Calculated properties

orthorhombic CeSi<sub>5</sub> (Immm) | r²SCAN | states at the Fermi level per eV per atom of its element (Ce 5d) 0.29 | states at the Fermi level per eV per atom of its element (Ce 4f) 1.42 | states at the Fermi level per eV per atom of its element (Si 3p) 0.23
orthorhombic Ag<sub>4</sub>Au<sub>8</sub>Si (Pmm2) | r²SCAN | permittivity at 633 nm (ε1) -18 | permittivity at 633 nm (ε2) 7.8